Computed values

Compound  System  Theory  Remark  Result
cation-codoped polar orthorhombic ZrO2 containing Lu (6.25% of cation sites) and Ta (6.25% of cation sites)  cell relaxed to zero stress, single Zr28Lu2Ta2O64 SQS, all units switched together via the tetragonal structure  HSE06 on r2SCAN+rVV10 geometries  -  calculated electronic band gap (at the transition state) 5.44 eV
Y-doped polar orthorhombic ZrO2 (Pca2₁) with Y on 6.25% of cation sites and charge-compensating vacancies on 1.56% of O sites  (001) film, in-plane biaxial strain -2%, a single quasi-random Zr30Y2O63 configuration  r²SCAN  not checked against measurements  calculated electronic band gap (counting any defect levels) 3.81 eV
yttrium and germanium co-doped monoclinic ZrO2 (P21/c) on 12.5% and 6.25% of cation sites respectively, with 3.12% of O sites vacant for charge compensation  σ = 0, single SQS configuration, Zr26Y4Ge2O62  HSE06  not checked against measurements  calculated electronic band gap (counting any defect levels) 5.08 eV
polar orthorhombic (Pca21) HfO2 with Sr on 3.12% of the cation sites and compensating vacancies on 1.56% of the O sites  (111) film at -1% biaxial strain, one quasi-random Hf31SrO63 cell  LDA  not checked against measurements  calculated electronic band gap (counting any defect levels) 3.64 eV
4-layer stack of BN in Ab Bc Ca Ac stacking  stacking order: bottom → top, anions: uppercase  HSE06 on r2SCAN+rVV10 geometries  not checked against measurements  calculated electronic band gap 5.41 eV
Nb,N-codoped polar orthorhombic Hf0.5Zr0.5O2 (Pca2₁) with Nb on 12.5% of cation sites and N on 6.25% of anion sites  σ = 0, single SQS configuration, Hf14Zr14Nb4O60N4  HSE06 on r2SCAN+rVV10 geometries  not checked against measurements  calculated electronic band gap (counting any defect levels) 3.91 eV
an antiparallel bilayer of PtS2 on GaS in AbbA CbA stacking  sites lettered from the bottom, anions in capitals, strained to a common lattice  rev-vdW-DF2 with spin-orbit coupling  not checked against measurements  calculated electronic band gap 1.37 eV
rutile cell of 8 TiO2 formula units with 2 Ti replaced with Ga and 1 O atom removed  lowest-energy configuration found, (110) film coherently strained to SnO2, space group P1  PBEsol  not checked against measurements; for one orientation of the dopants  calculated electronic band gap 2.27 eV
Mg/Ta co-substituted AlN in the layered hexagonal phase, kept flat, with cation-site fractions of 16.7% and 8.33%, respectively  in-plane cell vectors of the wurtzite phase's (0001) plane scaled by +2% biaxial strain, one special quasi-random Al36Mg8Ta4N48 cell  r²SCAN  the same calculation in HSE06 missed its lab check  calculated electronic band gap (counting any defect levels) 0.87 eV
TiO2 (rutile phase, 8-f.u. supercell, 1 Ti replaced with Sn)  (101) layer lattice-matched to SnO2 by in-plane strain, P1 symmetry  DD-PBE0 on r2SCAN+rVV10 geometries  not checked against measurements; for one orientation of the dopants  calculated electronic band gap 3.50 eV
the 180° domain wall on (10-10) in R3c LiTaO3  the X wall, at +2% biaxial strain across the polar axis  HSE06 on r2SCAN+rVV10 geometries  not checked against measurements  calculated electronic band gap (of a single domain, on the supercell's k-mesh) 5.33 eV; calculated electronic band gap (with the walls, on the supercell's k-mesh) 4.92 eV; valence-band edge shift with respect to the single domain 0.06 eV; conduction band edge relative to a single domain's -0.35 eV
wurtzite-structure Al0.67Sc0.33N containing 8.33 at.% zinc and 8.33 at.% silicon relative to total cations  σ = 0, single SQS configuration, Al24Sc16Si4Zn4N48  r²SCAN  the same calculation in HSE06 missed its lab check  calculated electronic band gap (counting any defect levels) 2.79 eV
wurtzite AlN with Mg on 16.7% of the cation sites and Si on 16.7% of the cation sites  (0001) film at -2% biaxial strain, one quasi-random Al32Mg8Si8N48 cell  HSE06 on r2SCAN+rVV10 geometries  this method missed its lab check  calculated electronic band gap (counting any defect levels) 4.42 eV
polar orthorhombic (Pca21) HfO2 with Al on 6.25% of the cation sites, Ce on 3.12% of the cation sites and compensating vacancies on 1.56% of the O sites  stress-free, one quasi-random Hf29Al2CeO63 cell, uniform polarization reversal through the tetragonal structure  HSE06 on r2SCAN+rVV10 geometries  the tetragonal structure is distorted  calculated electronic band gap (at the transition state) 3.78 eV
α-PbO2-type TiO2 with 1 Zr for Ti in 8 formula units  stress-free, space group C2  HSE06 on r2SCAN+rVV10 geometries  not checked against measurements; the α-PbO2-type cell's phonons weren't tested  calculated electronic band gap 4.39 eV
Zn/Zr co-substituted AlN in the layered hexagonal phase, kept flat, with cation-site fractions of 16.7% and 16.7%, respectively  σ = 0, single SQS configuration, Al32Zn8Zr8N48  HSE06 on r2SCAN+rVV10 geometries  this method missed its lab check  calculated electronic band gap (counting any defect levels) 1.63 eV